DFT results

La5Sb2AsN [P4/mmm]
functional: r²SCAN+rVV10
σ<sub>abs</sub>/V for a small spherical nanoparticle in water at λ = 400–700 nm: 11 μm²/μm³
σ<sub>abs</sub>/V for a small spherical nanoparticle in water at λ = 700–1350 nm: 12 μm²/μm³

Sr<sub>2</sub>Pd<sub>6</sub>SnB [R-3m]
functional: r2SCAN
σ<sub>abs</sub>/V for a small spherical nanoparticle in water at λ = 400–700 nm: 25 μm²/μm³
σ<sub>abs</sub>/V for a small spherical nanoparticle in water at λ = 700–1350 nm: 8.6 μm²/μm³

Ni<sub>8</sub>N [Fm-3m]
functional: r2SCAN
σ<sub>abs</sub>/V for a small spherical nanoparticle in water at λ = 400–700 nm: 17 μm²/μm³
σ<sub>abs</sub>/V for a small spherical nanoparticle in water at λ = 700–1350 nm: 4.4 μm²/μm³

SrHg2Sn2 [C2/m]
functional: r2SCAN
σ<sub>abs</sub>/V for a small spherical nanoparticle in water at λ = 400–700 nm: 12 μm²/μm³
σ<sub>abs</sub>/V for a small spherical nanoparticle in water at λ = 700–1350 nm: 3.6 μm²/μm³